With HSE06 (partly with r²SCAN force constants) + T-matrix and Boltzmann transport, we obtain for the point defect Ru_C in 4H-SiC [P63mc] (4H, C(k) site, neutral charge state, defect concentration 1×10²⁰ cm⁻³, directionally averaged) (remark: the same calculation in r2SCAN missed its lab check; from a small supercell, whose images affect the defect strongly; rough, as it relaxed to another structure than r2SCAN's; that move may be an artifact of one k-point) a κL (300 K, boundary MFP 20 nm) of 22.7 W/m-K, a κL (300 K, boundary MFP 100 nm) of 43.1 W/m-K and a κL (300 K, boundary MFP 1000 nm) of 66.4 W/m-K.